Simulation summary

When orthorhombic Al$_{2}$Ba$_{3}$Si$_{2}$ in Immm is calculated with r2SCAN meta-GGA, the ħω_p is 2.1 eV, the ⟨v_F²⟩^(1/2) is 0.37 ×10⁶ m/s, the DOS at E$_{F}$ summed over both spin channels is 0.40 per eV per atom, the electron–phonon coupling constant λ is 0.33, the electron-phonon coupling parameter for transport is 0.35 and the phonon energy at which the cumulative transport electron-phonon coupling reaches half its total is 18 meV.